At the DD-PBE0 level, amorphous indium gallium oxide (In:Ga = 2:1 in atomic ratio) with interstitial oxygen (peroxide-type site, coordination in charge state 0: O_a (Ga 1.86 Å, In 2.17 Å), O_b (In 2.22 Å, In 2.52 Å)) (remark: a learned potential made the glass; not checked against measurements, and a related check on crystals missed; a single hole may be bound too weakly; one site in one model; includes a lasting rearrangement of the glass; a lower form of another sort isn't counted) shows an effective U of the defect of -1.33 eV.
According to HSE06, interstitial oxygen near the interface between amorphous HfO2 and the underlying amorphous InGaZnO4 (depth of 1.4 Å in amorphous InGaZnO4 from interface 1, 1 O neighbor(s) in charge state +2, 1 Ga and 3 Zn neighbor(s) in charge state -2) (remark: one site in one model; includes a wider rearrangement of the stack; the defect moves or rebonds away from this site; this method missed its lab check) has an effective electron correlation energy, U_eff, of the defect in charge state 0 of 1.68 eV and an effective electron correlation energy, U_eff, of the defect in charge state -1 of -0.70 eV.
At the HISS level, an O vacancy near the interface of amorphous HfO2 on amorphous In3GaZn2O8 (2.0 Å into the amorphous HfO2 from interface 1, at a site bonded to 2 Hf + 1 Zn) (remark: one site in one model; the carrier is trapped on other atoms nearby; not converged with the cell's size; a lower structure may be missing; the same calculation in HSE06 missed its lab check) shows an effective electron correlation energy, U_eff, of the defect in charge state +1 of -0.73 eV.
At the r2SCAN level, O at an interstitial site in amorphous InGaZnO4 formed by cooling at 270 K/ps (at a site where it rests at charge 0 as a peroxide ion, with O bonded to Ga at 2.05 Å, and O bonded to Zn at 1.98 Å, In at 2.28 Å, In at 2.29 Å) (remark: a learned potential made the glass; not checked against measurements, and a related check on crystals missed; a single hole may be bound too weakly; one site in one model; includes a lasting rearrangement of the glass; a lower form of another sort isn't counted) shows an effective U of the defect of -0.25 eV.